Computed values

Formula  Space group  System  Method  Remark  Surface energy [J/m2]
NaCa2SbO (100)  P4/mmm, no. 123  -  r2SCAN+rVV10  may be polar  1.1
Ba2PtIn2BiAs2  P3m1  (01-12) surface  r2SCAN+rVV10  -  0.7
scandium copper germanide ScCuGe  F-43m, no. 216  (311) slab  r2SCAN  -  1.8
tantalum rhenium boride TaReB  Pmma, no. 51  (102) slab  r2SCAN  -  3.7
SnPo (221)  Fm-3m, no. 225  -  r2SCAN+rVV10  -  0.4
(NO2)NbF6 (100)  Cmmm, no. 65  -  r2SCAN+rVV10  -  0.2
BaAgTiNbO6 (211)  F-43m, no. 216  -  r2SCAN  may be polar  1.9
VFe3 intermetallic  Fm-3m, no. 225  (111) slab  r2SCAN  -  2.8
Co5Te8  P-3m1  (01-11) surface  r2SCAN  -  0.5
Sc3TaO7  Cm  (101) surface  r2SCAN  -  1.1
Hf2Zr2Os2PdPtSb4 (100)  Pmm2, no. 25  -  r2SCAN  may be polar  1.7
lutetium copper zinc arsenide LuCuZnAs2  Pnma, no. 62  (001) slab  r2SCAN  perhaps lowered by a distortion  0.7
MgTe  P6422  (20-23) surface  r2SCAN+rVV10  -  0.4
PbGeO4 (121)  I41/a, no. 88  -  r2SCAN  -  0.9
lithium palladium hydride LiPd3H4  Cccm, no. 66  (101) slab  r2SCAN  -  0.8
TiPt4Zn2Al  P4/mmm  (111) surface  PBEsol  -  1.9
HgGaAlSiAs4 (110)  I-4, no. 82  -  r2SCAN  may be polar  0.7
Sr4HgMn2O9  P321  (10-11) surface  r2SCAN+U  -  1.0
TaGeSi (105)  I4mm, no. 107  -  r2SCAN  -  1.8
NaYZn2Te4  P-3m1  (01-12) surface  r2SCAN+rVV10  -  0.4
LiMg2Ag intermetallic  Fm-3m, no. 225  (310) slab  r2SCAN  -  0.9
Ca2Y6SbSe7 (0001)  P63/mmc, no. 194  -  r2SCAN  -  0.9
AgGa3 intermetallic  Pm-3m, no. 221  (211) slab  r2SCAN  -  0.4
magnesium mercury antimonide MgHgSb4  F222, no. 22  (131) slab  r2SCAN+rVV10  perhaps lowered by a distortion  0.4